DFT results

When oxygen vacancy near the SiO2/GaN(1-100) interface (1.4 Å into the amorphous SiO2 from interface 2, at a site bonded to 2 Si, Fermi level at the VBM of GaN, against O2 molecules) is calculated with HSE06 (remark: one site in one model; not checked against measurements), the formation energy (q = +2) is 2.00 eV, the formation energy (q = +1) is 4.02 eV and the formation energy (q = 0) is 5.19 eV.
When OH on (CH3)3CN/Mo(110) at a precoverage of 1.7 (CH3)3CN/nm² (1.75 nm² cell) is calculated with r²SCAN+rVV10//rev-vdW-DF2 (remark: the same calculation in rev-vdW-DF2 missed its lab check on clean surfaces), the formation energy relative to H2O(g) and H2(g) is -1.55 eV.
We ran optB88-vdW//rev-vdW-DF2 on the OOH adsorbate on Ru(0001) (remark: the same calculation in rev-vdW-DF2 missed its lab check; a bond is so stretched that an adsorbate may be little more than its pieces; some starts fell apart, so it may be short-lived) and found that its formation energy relative to H2O(g) and H2(g) is 2.52 eV.
We ran rev-vdW-DF2 on the AlCl2 adsorbate on Ni(111) (remark: this method missed its lab check; some starts fell apart, so it may be short-lived) and found that its formation energy, ΔE_form, using solid Al, HCl gas and H2 gas as references is -3.69 eV.